First-principles data

Compound; Symmetry; Case; Functional; Remark; Result
CaSnWO6; P312, no. 149; -; LDA; -; "G_VRH 49.18 GPa; E_VRH 128.2 GPa; C11 244.7 GPa; C12 131.8 GPa; C13 65.29 GPa"
SrMg2TeO6; R-3, no. 148; P = 7.5 GPa; r²SCAN; -; volume change -4.932 %
CsPdCl3; C2/m, no. 12; -; SevenNet-0 (machine-learned potential); "doubtful: it relaxed to a cell whose proportions differ from the given one's by over 8%; without LO-TO splitting"; top zone-centre optical mode 313 cm^-1
MnReAl10; Imm2, no. 44; -; PBEsol; -; cell volume per atom 14.5 Å³ per atom